MS-PBEl predicts that a neutral native platinum interstitial (Pt_i) in Sc6PtBi2 (P31m, trigonal) (relative to the pure elements, supercell of 27 atoms) (remark: doubtful: it includes the strain energy of another functional's geometry) has a formation energy E_f of -0.48 eV.
r2SCAN gives Y6Lu2O (Fm-3m) a N(E) within ~0.4 eV of EF of 1.249 states/eV per atom.
MACE-MPA-0 (machine-learned potential) predicts that a neutral Mo-on-Rh antisite (site 2 of 3) in Mo2IrRh5 (Amm2) (32-atom cell, from the pure elements) has a formation energy E_f of 0.18 eV.
PBEsol gives MgHg3STe3 (Amm2, orthorhombic) an atomic volume of 31.9 Å^3/atom.
PBEsol+DMFT gives tantalum incorporated on the zirconium sublattice (TaZr) in ZrMnGa5 (P4/mmm, tetragonal) (site fraction 1/4) a largest persistent d-electron local moment in the paramagnet of 1.064 Bohr magnetons and a maximum short-time (τ = 0) d-shell moment of 2.175 Bohr magnetons.
MACE-MPA-0 (machine-learned potential) gives Co3Cu (P3m1, trigonal) a formation energy of 0.04 eV/atom.
r2SCAN predicts that the (1 0 0) surface of Ba4LaO5 (I4, tetragonal) (17.1 Å thick layer) has a vacuum work function of 2.42 eV.
optB86b-vdW predicts that TaSi2C3 (Cmc2_1, orthorhombic) (remark: doubtful: it includes the strain energy of another functional's geometry) has a formation energy of 0.00 eV/atom.